Simulation summary

Compound, Space group, Case, Method, Remark, Substitution energy [eV]
Ga5AlAs4Sb2, P1, "Ge substituting for Ga (site 3 of 5), 1 in 10", DFT (LDA), doubtful: it includes the strain energy of another functional's geometry, 0.9
NaScO2, R-3m, "Pb_Na, +4.5% biaxial strain in the (0001) plane, 1/7 doping", MACE-MPA-0 (machine-learned potential), -, 2.8
Al2Cu, P-3m1, "Mn_Cu, substituted fraction x = 1/9", PET-OMat-S (machine-learned potential), -, 0.2
AlB2 (aluminium diboride), P6/mmm, "Pb_Al, substituted fraction x = 1/18", PET-OMat-S (machine-learned potential), -, 5.1
Cu (copper), -, "Ag_Cu, substituted fraction x = 1/27", DFT-PBE, doubtful: it includes the strain energy of another functional's geometry, 0.5
face-centered cubic zinc metal, -, "Sn_Zn, substituted fraction x = 1/27", MACE-MPA-0 (machine-learned potential), -, 0.8
Ca2Sn (dicalcium stannide), Pnma, "Sr_Ca (4-fold site), substituted fraction x = 1/16", SCAN, doubtful: it includes the strain energy of another functional's geometry, 0.2
Mg4HfN4, P-43m, "C_N, substituted fraction x = 1/16", MACE-MPA-0 (machine-learned potential), -, 3.2